DFT results

According to rev-vdW-DF2, Ge2YGaTe5 (space group R3m) (on the lattice of Ge2BiGaTe5) has a density of states within about 0.2 eV of the Fermi level of 0.358 states/eV per atom.
At the DFT (PBEsol) level, Al3P2As (space group No. 8) shows a formation energy of -0.53 eV/atom.